compound & case & theory & In 5s contribution to the hole orbital after ionisation without geometry relaxation [%] & F 2p contribution to the hole orbital after ionisation without geometry relaxation [%] & In 5p contribution to the hole orbital after ionisation without geometry relaxation [%] & residual weight of the vertically ionized orbital after projecting out the occupied free-atom shells [%] & r_rms (ionized orbital, vertical ionization) [Å] \\
\hline
gaseous InF2 & name: indium difluoride & ωB97M-V//ωB97X-D3(BJ) & 56 & 25 & 13 & 5 & 1.7 \\